Formula & System & Theory & Remark & ΔE_seg (reference: same defect in bulk TiSi2, negative = segregation favored) [eV] \\
\hline
interstitial N diffusion along the (113) twin boundary in C54-type TiSi2 & taking a as the shortest and c as the longest cell axis & r²SCAN & not checked against measurements & -1.84 \\